{"formula": "Co2InU2", "sg": "P4/mbm", "case": "Zr-for-U substitution (Zr_U), 1-in-12 replacement", "xc": "HSE", "remark": "doubtful: it includes the strain energy of another functional's geometry", "substitution energy [eV]": -1.47}
{"formula": "AgBa2Ir3Sn4", "sg": "C222", "case": "Bi-for-Sn substitution (Bi_Sn) (site 1 of 3), 1-in-12 replacement", "xc": "GGA-PBEsol", "substitution energy [eV]": 0.53}
{"formula": "stannite Cu2GeTe4Zn", "case": "vanadium-for-Ge substitution, 1-in-5 replacement", "xc": "r²SCAN", "substitution energy [eV]": -0.39}
{"formula": "AgCl6Li2Tl", "sg": "R3", "case": "Ge-for-Tl substitution (Ge_Tl), 1-in-4 replacement", "xc": "HSE", "substitution energy [eV]": 0.38}
{"formula": "Ge4InPd3Sr2", "sg": "C222", "case": "Si-for-Ge substitution (Si_Ge) (site 2 of 3), 1-in-12 replacement", "xc": "GGA-PBEsol", "substitution energy [eV]": -0.10}
{"formula": "GeTaW", "sg": "P31m", "case": "Zr-for-Ta substitution (Zr_Ta), 1-in-9 replacement", "xc": "optPBE-vdW", "remark": "doubtful: it includes the strain energy of another functional's geometry", "substitution energy [eV]": -0.82}
{"formula": "LN-type zinc tin trioxide", "case": "Ru-for-Zn substitution (Ru_Zn), 1-in-8 replacement", "xc": "HSE", "remark": "doubtful: it includes the strain energy of another functional's geometry", "substitution energy [eV]": 2.59}
{"formula": "Ag5AuY6", "sg": "P2/m", "case": "La-for-Y substitution (La_Y) (14-fold site), 1-in-12 replacement", "xc": "r2SCAN+SOC", "remark": "doubtful: it includes the strain energy of another functional's geometry", "substitution energy [eV]": 0.28}